First-principles data

compound  symmetry  system  functional  remark  result  measured
Mg2ZrTiN4  P2/m  Sc substituting for Zr, 1 in 4  hybrid DFT (HSE06)  doubtful: it includes the strain energy of another functional's geometry  substitutional energy 1.53 eV  -
F$_5$SnW  #15  -  DFT (r2SCAN)  -  average volume per atom 15.2 Å^3/atom  -
GePd$_3$(010) slab  #62  7.8 Å film  HISS  -  work function φ 4.35 eV  -
V5W4Cr  P4/mmm  (110) surface, 8.5 Å film  hybrid DFT (HSE06)  -  work function φ 4.94 eV  -
Cu$_3$Ni  #123  -  HISS  -  density of states within about 0.2 eV of the Fermi energy 0.305 states/eV per atom; average Fermi velocity 9.256 10⁵ m/s  -
MoNb  #221  -  PET-OMAD-S (machine-learned potential)  -  polycrystalline longitudinal elastic wave velocity v$_l$ 5.365 km s⁻¹; v$_t$ (polycrystal) 2.429 km s⁻¹; Debye temperature (elastic) 321.7 K  Nb0.5Mo0.5 (alloy, bcc, Im-3m): Debye temperature = 380 K (calorimetric)
tetragonal BaO$_2$  #139  Si atom occupying an O lattice site ($\mathrm{Si_{O}}$), 1 in 16  MACE-MPA-0+D3(BJ) (machine-learned potential)  -  substitutional energy 3.23 eV  -
Ir$_4$PtV$_5$(101) slab  #123  10.7 Å film  DFT (PBEsol)  doubtful: the cells may differ in a second way, such as a distortion that only some of them made, so their differences needn't come from the stated change  surface formation energy 3.05 J/m^2  -
MoNiSi  Pnma  (001) surface, 10.4 Å film  hybrid DFT (HSE06)  doubtful: it includes the strain energy of another functional's geometry  surface formation energy 2.80 J/m^2  -
S$_3$SnSr  #148  vanadium atom occupying a Sn lattice site, 1 in 6  RS-DDH  doubtful: the step to a band edge, which was taken from another method's bands, may not hold here  computed largest energy gap near the Fermi level 2.038 eV; computed energy gap between occupied and unoccupied states 2.038 eV  -
Ba$_2$CuO$_4$  #139  neutral vacancy on the O sublattice ($\mathrm{V_{O}}$) (next to 1 Cu), 35-atom cell, from the pure elements  DFT (r2SCAN)  -  ΔE$_f$ 0.63 eV  -
SbSc$_2$Se(001) slab  #59  6.9 Å film  DFT (PBEsol)  -  work function φ 4.46 eV  -
TiCo5Al4  P4/mmm  -  DFT (PBEsol)  without LO-TO splitting  ω$_{max}$(Γ) 403 cm^-1  -
NiSb$_3$Ti$_5$  #193  Zr atom occupying a Ti lattice site ($\mathrm{Zr_{Ti}}$) (8-fold site), 1 in 20  hybrid DFT (HSE06)  -  substitutional energy 0.01 eV  -
Pb$_5$SSe$_5$  #12  -  DFT (r2SCAN)  -  density of states within about 0.4 eV of the Fermi energy 0.535 states/eV per atom  -
V2ZnN  P63/mmc  -  BEEF-vdW  -  density of states within about 0.2 eV of the Fermi energy 0.704 states/eV per atom  -